Simulation summary

- Bi3ScS6 in R-3, substitutional iodine impurity at the sulfur site (site 1 of 2), I doping level: 4.17%: LDA computed largest energy gap near the Fermi level 1.264 eV, computed E_LUMO − E_HOMO 0.000 eV